First-principles data

Crystal, Symmetry, System, Functional, Workfunction [eV]
Sc2NiAl4Ge2, "I4/mmm, No. 139", "(114) facet, spin polarization neglected", DFT (r2SCAN), 4.46
V3AgZn2, Cmme, (001) surface, DFT (r2SCAN), 4.46